A (110) slab of TaNbSi (tantalum niobium silicide) in Fmmm (4.4-Å-thick slab) was studied in PBEsol+DMFT, where its highest long-lived on-site d-electron moment in the paramagnetic (PM) phase equals 0.098 Bohr magnetons, its instantaneous d-shell moment (maximum over sites) equals 1.718 Bohr magnetons and its m*/m$_{band}$ equals 1.044. Within PBEsol+DMFT, a neutral Zn-on-Au antisite in Ni2AuZn in P4/mmm (32-atom cell) is found to have a highest long-lived on-site d-electron moment in the paramagnetic (PM) phase of 0.241 Bohr magnetons and an instantaneous d-shell moment (maximum over sites) of 0.975 Bohr magnetons. Cr substituting for In (site 1 of 2) in epsilon-InSe in P-6m2 (25% Cr) was studied in PBEsol+DMFT, where its highest long-lived on-site d-electron moment in the paramagnetic (PM) phase equals 4.150 Bohr magnetons and its instantaneous d-shell moment (maximum over sites) equals 4.265 Bohr magnetons. Substitutional P on the N site ($\mathrm{P_{N}}$) (4-fold site) in Nb$_4$N$_5$ (niobium nitride) in I4/m (doped with 20% phosphorus) was studied in PBEsol+DMFT, where its highest long-lived on-site d-electron moment in the paramagnetic (PM) phase equals 0.048 Bohr magnetons and its instantaneous d-shell moment (maximum over sites) equals 1.605 Bohr magnetons. Within PBEsol+DMFT, the (100) surface of CdNiF4 in Cmmm (10.4 Å film) is found to have a highest long-lived on-site d-electron moment in the paramagnetic (PM) phase of 1.943 Bohr magnetons and an instantaneous d-shell moment (maximum over sites) of 1.958 Bohr magnetons. CaZrFe$_4$Si$_4$ (calcium zirconium iron silicide) in P4/mmm was studied in PBEsol+DMFT, where its highest long-lived on-site d-electron moment in the paramagnetic (PM) phase equals 0.394 Bohr magnetons and its instantaneous d-shell moment (maximum over sites) equals 1.705 Bohr magnetons. Within PBEsol+DMFT, a (001)-oriented slab of intermetallic TiIn (t$_{film}$ ≈ 10 Å, surface ∥ parent {10-10}_hex, Au replacing the outermost In) is found to have a highest long-lived on-site d-electron moment in the paramagnetic (PM) phase of 0.836 Bohr magnetons, an instantaneous d-shell moment (maximum over sites) of 1.821 Bohr magnetons and a m*/m$_{band}$ of 1.695. Within PBEsol+DMFT, a (100) slab of intermetallic LaFeSn$_3$ in I4mm (4.7-Å-thick slab) is found to have a highest long-lived on-site d-electron moment in the paramagnetic (PM) phase of 2.379 Bohr magnetons and an instantaneous d-shell moment (maximum over sites) of 2.595 Bohr magnetons. Within PBEsol+DMFT, Sr2CoO2Br2 in I4/mmm is found to have a highest long-lived on-site d-electron moment in the paramagnetic (PM) phase of 2.865 Bohr magnetons and an instantaneous d-shell moment (maximum over sites) of 2.894 Bohr magnetons. Within PBEsol+DMFT, a (101) slab of intermetallic Ru$_2$ZnAl$_3$ in P4/mmm (5.8-Å-thick slab) is found to have a highest long-lived on-site d-electron moment in the paramagnetic (PM) phase of 0.166 Bohr magnetons, an instantaneous d-shell moment (maximum over sites) of 1.417 Bohr magnetons and a m*/m$_{band}$ of 1.135. Within PBEsol+DMFT, substitutional Rb on the Cs site ($\mathrm{Rb_{Cs}}$) in CsFeF$_4$ (cesium iron fluoride) in Pbcm (1 out of 4) (remark: not the ground state) is found to have a highest long-lived on-site d-electron moment in the paramagnetic (PM) phase of 4.803 Bohr magnetons and an instantaneous d-shell moment (maximum over sites) of 4.822 Bohr magnetons. Within PBEsol+DMFT, V substituting for Ga (site 2 of 2) in gamma-GaSe in R3m (25% V) is found to have a highest long-lived on-site d-electron moment in the paramagnetic (PM) phase of 2.750 Bohr magnetons and an instantaneous d-shell moment (maximum over sites) of 3.054 Bohr magnetons.